Simulation summary

Gold replacing zirconium (Au_Zr) in m-zirconium(IV) oxide (charge -2, spin 1/2, about C1 symmetry, nucleus: Zr with 7 O at 2.00 to 2.28 Å, 3.67 Å from the atom with the most spin) was studied in hybrid DFT (HSE06) (remark: hardly checked against measurements for such a metal; the isotropic part is numerically unsure by about 3 MHz; the isotropic part lacks core polarization), where its isotropic component of the ⁹¹Zr hyperfine tensor equals -6.46 MHz.
A complex of magnesium replacing hafnium and tungsten replacing hafnium (Mg_Hf–W_Hf) in ordered Hf0.5Zr0.5O2 in Pc (polar orthorhombic phase, Hf and Zr in alternate (001) planes, charge -2, spin 1, about C1 symmetry, nucleus: Zr with 7 O at 2.07 to 2.31 Å, 3.4 Å from the atom with the most spin) was studied in r²SCAN on HSE06 geometries (remark: hardly checked against measurements for such a metal; the isotropic part is numerically unsure by about 3 MHz; the isotropic part lacks core polarization; in a test radical the isotropic part was over 25% off the all-electron value), where its isotropic component of the ⁹¹Zr hyperfine tensor equals -4.95 MHz.